Calculated properties

Crystal, Symmetry, System, Method, Remark, Result
TaB2, P6/mmm, Pd on B's site, r²SCAN, -, net Bader charge of palladium -1.29 e; Pd magnetic moment 0 Bohr magnetons; defect relaxation volume 14.6 Å³; nearest Pd–B separation 2.00 angstrom
α-cristobalite SiO2 cut along the (101) plane and hydroxylated to 4.9 Q³ Si–OH groups per nm², -, "etch step (*O)SiF2(CH3) + HCl(g) → *OH + SiClF2(CH3)(g) (HCl breaking the last Si-O back bond), in-plane cell area of 1.63 nm²", HSE06-D3(BJ)//r²SCAN+rVV10 with a CCSD(T) cluster correction, not checked against measurements, reactant adsorption energy (negative if bound) -0.34 eV; ΔE (separated reactants → separated products) 0.62 eV; reaction energy from separated reactants to adsorbed products 0.25 eV; desorption energy of the gas-phase product 0.37 eV
adsorbate-free Pt (111) facet, -, "N atom (bonded to 2 C, and to Pt of the surface) of intact adsorbed pyridine, θ = 0.94 nm⁻²", PBEsol ΔSCF on r²SCAN+rVV10 geometries, not checked against measurements, "core-level N 1s binding-energy shift (relative to N bonded to 2 C in gaseous pyridine, after adding the adsorbate-free surface's work function) -0.81 eV"
diamond cubic Si, Fd-3m, "Ge on Si's site next to Pt on Si's site, net spin 1 μB at charge +1 and 0 μB at charge 0", HISS, "the spin is unsure; the pair isn't bound at some charges; other motions may carry the capture; the carrier changes its orbital on the way; such barriers missed their lab check, and real ones can be far lower", electron capture barrier from Marcus theory (initial charge state +1) 0.73 eV
"Ge(110), with one H on each top Ge atom", -, "etch step (*Ge)(*GeH)2Ge(OH) + H2O(g) + NH3(g) → (*GeH)2Ge(OH)2 + *GeH + NH3(g) (H2O breaking the Ge-Ge back bond, with NH3 as the proton's relay), 1.36 nm² cell", RPBE//r²SCAN+rVV10, r2SCAN+rVV10 missed its lab check on barriers; a higher saddle may lie on the way; the saddle covers only a later part of the step, activation barrier relative to the adsorbed reactants 2.09 eV; relative TS energy (separated reactants = 0) 1.75 eV
ZnO, P63mc, "wurtzite structure, under a constant hydrostatic tension of 2 GPa, in tension along [0001], other stresses relaxed, stress and strain counted from the hydrostatic state", r²SCAN, -, volume change at 15% tensile strain 7.8 %; volume change at 15.6% tensile strain 8.6 %; volume change at 16.2% tensile strain 9.3 %; volume change at 17.5% tensile strain 16.1 %
dissociation of adsorbed HCHO into adsorbed CH2 and O on O-precovered Ru(0001) (11.8 O atoms per nm²), -, A = 1.02 nm², RPBE//rev-vdW-DF2, "the barrier may be too high, as the path starts above the reactants' lowest state; the layer rearranges into a higher form than its reference, and a lower one may exist; the reactant is unbound in this method, so this means little", forward activation barrier from the adsorbed reactant 1.40 eV
gaseous WOCl3, -, name: trichlorooxotungsten, G0W0@ωB97X-D3(BJ)//ωB97X-D3(BJ), not checked against measurements, "binding energy of occupied level 13, counted from the highest, with levels of like energy grouped 14.7 eV; binding energy of occupied level 14, counted from the highest, with levels of like energy grouped 14.8 eV; binding energy of occupied level 15, counted from the highest, with levels of like energy grouped 15.1 eV; binding energy of occupied level 16, counted from the highest, with levels of like energy grouped 25.2 eV; binding energy of occupied level 17, counted from the highest, with levels of like energy grouped 25.8 eV; binding energy of occupied level 18, counted from the highest, with levels of like energy grouped 29.2 eV"
tetragonal ordered In0.5Al0.5P, "P-4m2, #115", B(i), G₀W₀@r²SCAN + r²SCAN relaxation energies, a lower state may be missing; not converged with the cell's size; not checked against measurements, ε(+3/+1) − E_v 0.52 eV; ε(+1/0) − E_v 1.64 eV; ε(0/-1) − E_v 1.85 eV
CuCl (110) surface, -, "reaction Cu* + Cl* + CF3COOH(g) → Cu(CF3COO)* + HCl(g) at a top Cu atom (originally bonded to 3 Cl), cell area 1.60 nm²", r²SCAN+rVV10, "not checked against measurements; the whole slab distorted, so it may not be the real surface", reaction energy of the ligand's uptake 0.46 eV
zircon-type hafnium silicate, -, "La(Hf)–La(Hf), charge 0, spin 1, about C1 symmetry, nucleus: O with 1 Si at 1.61 Å and 2 La at 2.35 to 2.39 Å, 5.57 Å from the atom with the most spin", HSE06, the defect's images may have set the spin's place, isotropic ¹⁷O HFCC -12.0 MHz; uniaxial hyperfine constant b of the oxygen-17 nucleus (A∥ = a + 2b) -29.3 MHz; ¹⁷O quadrupole coupling constant -6.39 MHz; asymmetry parameter of the electric-field-gradient (EFG) tensor 0.70; spin density integrated over the atom's Voronoi cell 0.361 electrons; N_s↑ − N_s↓ in the atom's PAW sphere 0.006 electrons
the reaction Al(C2H5)3Cl* + Cu* → Al(C2H5)2Cl* + Cu(C2H5)* on Al/Cu-terminated θ-CuAl2(101), -, -, RPBE//rev-vdW-DF2, "only an estimate, as no saddle converged", energy barrier measured from the isolated adsorbed reactants 0.46 eV